DFT results

| formula | space group | case | method | remark | ionization potential (IP) [eV] | experiment |
|---|---|---|---|---|---|---|
| RbNbAsO5Cl | P4/nmm | (1 0 0) face, 13.4 Å thick film | MS0 | - | 7.58 | - |
| CdHg2SeTe2 | Cmc21 | (0 1 0) face, 7.8 Å thick film | PBEsol | - | 5.13 | - |
| Mn2ZrWO8 | Cmmm | (0 1 0) face, 10.5 Å thick film | HISS | not the ground state | 8.36 | - |
| HfZr2SiC4 | P3m1 | (11-20) face, 8.6 Å thick film | r2SCAN | - | 3.35 | - |
| ordered Mg0.5Hg0.5S | Pmc21 | (0 1 0) face, 14.0 Å thick film | PBEsol | - | 6.26 | - |
| BaNCOI | Pnma | (0 0 1) face, 17.7 Å thick film | r2SCAN | - | 5.87 | - |
| ordered GaP0.5As0.5 | - | film with its surfaces parallel to the (110) planes, thickness ≈ 10 Å | PBEsol | - | 4.84 | - |
| KRhF6 | R-3 | (11-20) face, 3.7 Å thick film | HSE06 | - | 9.33 | - |
| HgPtCl6 | C2/m | sheet, 2 layers | HSE06+D3 | - | 7.66 | - |
| NbSe2Br2 | C2/m | 2D sheet, number of layers: 2 | rVV10 | - | 5.29 | - |
| In3Ga2PSb4 | R3m | (11-20) face, 6.6 Å thick film | r2SCAN | - | 4.97 | - |
| Na5Cl4Br | C2/m | (110) surface, 15.1 Å film | HSE06 | - | 7.27 | - |
| Zr2Sn3S7Se3 | Cm | 2D sheet, number of layers: 2 | LDA | - | 6.39 | - |
| BeCN2 | - | (100) film, about 9 Å thick (on the ordered crystal's own axes), with Ge for the outermost C | WC | - | 4.78 | - |
| H3OBr | - | neutral Br vacancy in a sheet, 35-atom cell | HISS | doubtful | 4.53 | - |
| LiCaBi | Pnma | (100) surface, 3.8 Å film | vdW-DF-C09 | - | 2.59 | - |
| RbKZn2P2 | P-3m1 | (11-20) surface, 10.1 Å film | r²SCAN+rVV10 | - | 3.89 | - |
| In3Ga5Se4S4 | Pm | sheet, 2 layers | HSE06+D3(BJ) | doubtful | 6.11 | - |
| CaPb2O2Cl2 | C2/m | 2D sheet, number of layers: 2 | vdW-DF2 | - | 5.99 | - |
| wurtzite CdTe | P63mc | (10-10) surface, 4.0 Å film | PBEsol | - | 5.33 | CdTe (F-43m): ionisation energy 5.78 eV |
| ScBiSb2Se6 | Cm | 2D sheet, number of layers: 1 | rVV10 | doubtful | 5.48 | - |
| SnSe5 | C2/m | 2D sheet, number of layers: 1 | HSE06+D3 | - | 6.20 | - |
| pyrite-type iron ditelluride | - | (0 0 1) face, 12.4 Å thick film | PBEsol | - | 4.64 | - |
| Hg2ZnTe3 | I-4m2 | (1 0 0) face, 9.0 Å thick film | HSE06 | - | 5.40 | - |